DFT results

Q: What does PBEsol give for CdTe₅ in Pmna, no. 53?
A: The volume is 30.7 Å³/atom.

Task: estimate the PET-OMat-S (machine-learned potential) result for ScReC₂ in P6₃/mmc, no. 194.
Answer: formation energy -0.39 eV/atom

Q: What does WC give for ZrGeO₄ (zirconium orthogermanate) in P4̄m2, no. 115 (remark: doubtful)?
A: The hole mass (harmonic mean over directions) is 1.533 m_e.

Task: estimate the PBEsol result for SrMnO₃ (strontium manganese trioxide) in Pm3̄m, no. 221 (remark: not the ground state).
Answer: largest spin moment on one atom 2.603 μB
Experimentally, SrMnO3 (Pm-3m) has an ordered moment of 2.6 μB (cubic perovskite, for Mn).